DFT results

Q: What does r²SCAN give for Ag incorporated on the In sublattice (9-fold site) in Sr2In3 in C2/m (substituted fraction x = 1/18)?
A: The DOS within ~0.4 eV of E_F is 0.661 states/eV per atom.